Task: estimate the r2SCAN, with independent particles result for Sc3Pd4 (R-3) (gap: HSE06, wavelength: 275, period: 100, width: 30, height: 150).
Answer: refractive index n of the film at 275 nm 2.49 and extinction coefficient k of the film at 275 nm 2.49